DFT results

Hf(NEt2)4 adsorbed on dried amorphous SiO2, with strained, exposed Si and 1.4 free OH per nm², coverage 0.34 per nm², reacted: HfC16H41N4 (with H from the surface, on O) / ωB97M-V//r2SCAN+rVV10 (remark: the same calculation in r2SCAN+rVV10 missed its lab check; one small patch, and a learned potential made the glass; the surface is metastable, as it has a lower form; other products may be lower) / reactive adsorption energy from the gas (negative if exothermic) -2.67 eV
EtCOOH adsorbed on Si(100)-(2×1), with one OH and one H on each dimer, and every OH on the same side of the row, coverage 0.85 per nm², reacted: 1 of its O on 1 Si, 1 of its C on 1 Si, inserted into a surface bond, and in the surface 1 Si-Si bond opened / RPBE-D3//r2SCAN+rVV10 (remark: not checked against measurements; other products may be lower) / reactive adsorption energy from the gas (negative if exothermic) -0.44 eV